formula & symmetry & system & functional & remark & result \\
\hline
InZnSc$_{6}$ & P4/mmm & - & r2SCAN meta-GGA & - & density of states within about 0.4 eV of the Fermi level 1.320 states/eV per atom \\
GaZn$_{2}$Ag & P4/mmm & Al$_{\mathrm{Zn}}$, 1 in 16 & r2SCAN meta-GGA & doubtful: the k-mesh, or the interpolation on it, may be too coarse & density of states within about 0.4 eV of the Fermi level 0.273 states/eV per atom \\
SnPd$_{8}$As$_{2}$ & P$\bar{1}$ & Cd$_{\mathrm{Pd}}$ (13-fold site), 1 in 24 & DFT (PBEsol) & - & density of states within about 0.4 eV of the Fermi level 0.366 states/eV per atom \\
Ti4CrN4 & I4/m & - & HSE06 hybrid DFT & - & density of states within about 0.4 eV of the Fermi level 0.336 states/eV per atom; spin polarisation near the Fermi level -25.99 %; largest spin moment on one atom 2.502 μB \\
ZnRh$_{2}$Hf & P4/mmm & - & rev-vdW-DF2 & - & density of states within about 0.4 eV of the Fermi level 0.181 states/eV per atom \\
Y3As2Bi & P-3m1 & neutral Bi vacancy, 24-atom cell & DFT (PBEsol) & - & density of states within about 0.4 eV of the Fermi level 0.353 states/eV per atom \\
Zr$_{4}$GeP$_{2}$ & P2$_{1}$/m & - & MS-PBEl & - & density of states within about 0.4 eV of the Fermi level 0.465 states/eV per atom \\
BiCr$_{2}$WO$_{8}$ & Cmmm & - & HSE06 hybrid DFT & - & density of states within about 0.4 eV of the Fermi level 0.096 states/eV per atom; spin polarisation near the Fermi level 28.81 %; largest spin moment on one atom 2.494 μB \\
Cu14ZnIn & P4/mmm & - & DFT-LDA & - & density of states within about 0.4 eV of the Fermi level 0.288 states/eV per atom \\
Nb3V2N5 & P-6m2 & - & r2SCAN meta-GGA & - & density of states within about 0.4 eV of the Fermi level 0.173 states/eV per atom \\
Cu$_{5}$Sc & P6/mmm & Zn$_{\mathrm{Cu}}$ (6-fold site), 1 in 30 & HSE06 hybrid DFT & - & density of states within about 0.4 eV of the Fermi level 0.410 states/eV per atom \\
Ga$_{10}$AgLa$_{2}$ & C2/m & In$_{\mathrm{Ga}}$ (site 1 of 4), 1 in 40 & HISS & - & density of states within about 0.4 eV of the Fermi level 0.225 states/eV per atom \\
GaRhMg$_{2}$ & P6$_{3}$/mmc & Al$_{\mathrm{Ga}}$, 1 in 8 & HSE12 & - & density of states within about 0.4 eV of the Fermi level 0.427 states/eV per atom \\
perovskite calcium ruthenium trioxide & - & - & r2SCAN+rVV10 & - & density of states within about 0.4 eV of the Fermi level 0.325 states/eV per atom; spin polarisation near the Fermi level -93.64 %; largest spin moment on one atom 1.262 μB \\
W$_{3}$V$_{2}$Nb$_{3}$ & Cmmm & - & HSE06 hybrid DFT & - & density of states within about 0.4 eV of the Fermi level 0.858 states/eV per atom; highest zone-centre vibration of the computed cell 280.1 cm⁻¹; energy of mixing from V5W3 and Nb5W3 in the Cmmm structure 32.28 meV/atom \\
NiAs-type AlP & P63/mmc & Sb substituting for P, 1 in 18 & mBEEF & - & density of states within about 0.4 eV of the Fermi level 0.170 states/eV per atom \\